- HgP$_{2}$ (mercury phosphide) (R3m), (0001)-oriented surface, top layer P, then P and Hg, from the bulk band edges: HSE06 ionization energy 5.07 eV